Computed values

| Compound | Symmetry | Case | Functional | Remark | Electronic DOS in a window of about ±0.2 eV centered on the Fermi energy [states/eV per atom] |
|---|---|---|---|---|---|
| HfNb2B4 | Immm | (100) slab, 7.9 Å thick | r2SCAN+SOC | - | 0.274 |
| Ca6AuSb2 | P-62m | - | r²SCAN | doubtful: the k-mesh, or the interpolation on it, may be too coarse | 0.250 |